{"formula": "WAlS4", "sg": "Cmmm", "xc": "DFT-r2SCAN", "density [g/cm³]": 4.935, "mean distance to the nearest neighbour [Å]": 2.351, "lattice constant a [Å]": 7.909, "lattice constant b [Å]": 8.421, "lattice constant c [Å]": 3.426, "mean distance from the S site to its 3 nearest neighbours [Å]": 2.392}
{"formula": "MgCuAgI4", "sg": "Aem2", "xc": "DFT-HSE06", "density [g/cm³]": 4.593, "mean distance to the nearest neighbour [Å]": 2.707, "lattice constant a [Å]": 9.092, "lattice constant b [Å]": 8.975, "lattice constant c [Å]": 12.47}
{"formula": "CdBe3S3Se", "sg": "Pmm2", "xc": "DFT-r2SCAN", "density [g/cm³]": 3.722, "mean distance to the nearest neighbour [Å]": 2.200, "lattice constant a [Å]": 3.622, "lattice constant b [Å]": 3.623, "lattice constant c [Å]": 10.70, "mean distance from the Be site to its 4 nearest neighbours [Å]": 2.176}
{"formula": "Al2Co3", "sg": "R-3m", "xc": "DFT-r2SCAN", "density [g/cm³]": 6.535, "mean distance to the nearest neighbour [Å]": 2.426, "lattice constant a [Å]": 4.001, "lattice constant c [Å]": 12.69, "mean distance from the Al site to its 8 nearest neighbours [Å]": 2.510}
{"formula": "orthorhombic Ti₆CuRhPt₄", "sg": "#47", "xc": "DFT-r2SCAN", "density [g/cm³]": 11.40, "mean distance to the nearest neighbour [Å]": 2.722}
{"formula": "cubic MoRuCo₄", "sg": "#216", "xc": "DFT-PBEsol", "remark": "doubtful", "density [g/cm³]": 10.34, "mean distance to the nearest neighbour [Å]": 2.438}
{"formula": "Ca4HfZr3S12", "sg": "Pm", "xc": "DFT-HSE06", "density [g/cm³]": 3.810, "mean distance to the nearest neighbour [Å]": 2.576, "lattice constant a [Å]": 8.363, "lattice constant b [Å]": 3.719, "lattice constant c [Å]": 13.97, "β of the conventional cell [°]": 90.11}
{"formula": "orthorhombic Pt₂Ni₃TiAl₆", "sg": "#38", "xc": "DFT-r2SCAN", "density [g/cm³]": 7.995, "mean distance to the nearest neighbour [Å]": 2.523, "lattice constant a [Å]": 2.844, "lattice constant b [Å]": 6.600, "lattice constant c [Å]": 17.18, "mean distance from the Ti site to its 14 nearest neighbours [Å]": 2.838}
{"formula": "orthorhombic cupric fluoride", "sg": "#64", "xc": "r2SCAN+D3(BJ)", "remark": "not the ground state", "density [g/cm³]": 5.027, "mean distance to the nearest neighbour [Å]": 1.899, "lattice constant a [Å]": 5.150, "lattice constant c [Å]": 4.680, "mean distance from the Cu site to its 4 nearest neighbours [Å]": 1.899, "experiment": "CuF2 (P21/c): density 4.85 g/cm³"}
{"formula": "triclinic W₂Ga₃", "sg": "#2", "xc": "DFT-r2SCAN", "density [g/cm³]": 12.65, "mean distance to the nearest neighbour [Å]": 2.627, "lattice constant a [Å]": 3.561, "lattice constant b [Å]": 4.914, "lattice constant c [Å]": 4.990, "mean distance from the W site to its 9 nearest neighbours [Å]": 2.724}
{"formula": "AgPbSeBr", "sg": "P4/nmm", "xc": "r2SCAN+rVV10", "density [g/cm³]": 5.248, "mean distance to the nearest neighbour [Å]": 2.722, "lattice constant a [Å]": 4.760, "lattice constant c [Å]": 13.23, "mean distance from the Se site to its 4 nearest neighbours [Å]": 2.851}
{"formula": "orthorhombic LaPd₄Al", "sg": "#65", "xc": "DFT-r2SCAN", "density [g/cm³]": 8.996, "mean distance to the nearest neighbour [Å]": 2.667, "lattice constant a [Å]": 5.645, "lattice constant b [Å]": 8.726, "lattice constant c [Å]": 4.434, "mean distance from the Al site to its 8 nearest neighbours [Å]": 2.607}
{"formula": "tetragonal Zn₈Si", "sg": "#139", "xc": "DFT-r2SCAN", "density [g/cm³]": 6.999, "mean distance to the nearest neighbour [Å]": 2.724, "lattice constant a [Å]": 8.251, "lattice constant c [Å]": 3.842, "mean distance from the Zn site to its 12 nearest neighbours [Å]": 2.738}
{"formula": "orthorhombic Ti₃Zn₅", "sg": "#47", "xc": "DFT-PBEsol", "density [g/cm³]": 6.699, "mean distance to the nearest neighbour [Å]": 2.716, "lattice constant a [Å]": 3.810, "lattice constant b [Å]": 3.898, "lattice constant c [Å]": 7.852, "mean distance from the Zn site to its 12 nearest neighbours [Å]": 2.740}
{"formula": "tetragonal YMn₂Al₂", "sg": "#139", "xc": "DFT-PBEsol", "remark": "not the ground state", "density [g/cm³]": 4.859, "mean distance to the nearest neighbour [Å]": 2.588, "lattice constant a [Å]": 3.923, "lattice constant c [Å]": 11.23, "mean distance from the Al site to its 5 nearest neighbours [Å]": 2.498}
{"formula": "monoclinic CoPdPt₆Ni₆", "sg": "#8", "xc": "DFT-PBEsol", "density [g/cm³]": 15.39, "mean distance to the nearest neighbour [Å]": 2.522, "lattice constant a [Å]": 29.64, "lattice constant b [Å]": 2.668, "lattice constant c [Å]": 4.611, "β of the conventional cell [°]": 92.86}